DFT results

## C54 titanium digermanide
r²SCAN results
mean linear thermal expansion at 300 K: 12.4 ppm/K
mean linear thermal expansion from 300 to 1000 K: 13.2 ppm/K
fully quasi harmonic thermal expansion at 300 K: 13.3 ppm/K
electrons part of thermal expansion: 0.1 ppm/K
mean Gruneisen parameter at 300 K: 1.77
thermal pressure at 300 K: 4.3 MPa/K

## SnCd2SiAs4 in I-42m, hole-type charge carriers
r2SCAN + SOC results
remark: The undoped crystal's own electrons and holes change the coefficient by 10 μV/K or more up to 10¹⁹ per cm³ at 300 K, up to 10²⁰ at 600 K and up to 10²⁰ at 900 K, and the second set's often at heavier doping and lower temperature too. Those values, of which some even have their sign reversed, hang on the gap, and on giving electrons and holes the same relaxation time. r2SCAN usually makes a gap too narrow
highest power factor over relaxation time (with a coefficient of at least 100 microvolt per K, 300 K): 15 ×10¹⁰ W/(m K² s)

## LiAlCl4 in P21/c, holes
HSE06 + SOC results
remark: The holes are so heavy that they may hop rather than move in bands, which the calculation assumes
Seebeck coefficient at 300 K (doping 1e+18 per cm³): 777 μV/K
Seebeck coefficient at 300 K (doping 1e+19 per cm³): 579 μV/K
Seebeck coefficient at 300 K (doping 1e+20 per cm³): 380 μV/K
Seebeck coefficient at 300 K (doping 1e+21 per cm³): 183 μV/K

## Zn2SiSe4 in I-42m, hole-type charge carriers
r2SCAN + SOC results
highest power factor over relaxation time (300 K): 35 ×10¹⁰ W/(m K² s)
highest power factor over relaxation time (600 K): 57 ×10¹⁰ W/(m K² s)
highest power factor over relaxation time (900 K): 61 ×10¹⁰ W/(m K² s)

## IrBaGe3 in I4mm
PBEsol + SOC results
resistivity at 300 K (a): 33 μΩ cm
resistivity at 300 K (c): 23 μΩ cm

## BaSbF5 in Pbcm
r²SCAN results
remark: without LO-TO splitting
top optical phonon: 528 cm⁻¹

## ZrIn2Br6 in P4/mnc, electron transport
HSE06 + SOC results
highest power factor over relaxation time (300 K): 9.9 ×10¹⁰ W/(m K² s)
highest power factor over relaxation time (600 K): 21 ×10¹⁰ W/(m K² s)
highest power factor over relaxation time (900 K): 25 ×10¹⁰ W/(m K² s)

## ZrTa2N in P4/nmm
r²SCAN results
plasma energy: 4.6 eV
root mean square Fermi speed: 0.45 ×10⁶ m/s
states of both spins at Fermi level: 0.62 per eV per atom
electron phonon coupling lambda: 0.56
transport electron phonon coupling: 0.64
phonon energy below which half of the transport coupling lies: 16 meV

## Ga2Hf5C3 in R-3m
r²SCAN results
vibrational free energy (50 K): 51 meV/atom
vibrational free energy (100 K): 48 meV/atom
vibrational free energy (200 K): 33 meV/atom
vibrational free energy (298 K): 8 meV/atom
vibrational free energy (600 K): -104 meV/atom
vibrational free energy (1000 K): -310 meV/atom

## P2TeO7 in P-1
r²SCAN results
remark: without LO-TO splitting
top optical phonon: 1239 cm⁻¹

## BiInTeO6 in P-31c
r²SCAN results
electronic permittivity: 4.75
ionic permittivity: 20.2
refractive index: 2.18
birefringence: 0.042
reflectance below the gap: 0.138
electronic polarisability: 16.5 Å³ per formula unit

## niobium trisulfide-I in P-1
r2SCAN+rVV10 results
rms displacement along one axis at 0 K (Nb): 0.033 Å
rms displacement along one axis at 0 K (S): 0.050 Å